DFT results

| Crystal | System | Method | Remark | Stable charge state at the VBM of 4H-SiC [e] | Equilibrium charge state at E_F = E_C in 4H-SiC [e] |
|---|---|---|---|---|---|
| substitutional Si at the C site near the interface between SiO2 and the polar faces of 4H-SiC | interface 2: SiO2 on the (000-1) C-polar face of 4H-SiC, site 0.4 Å into the 4H-SiC, 4 Si neighbours | r2SCAN | one site in one model; shallow levels aren't counted | 1 | 0.00 |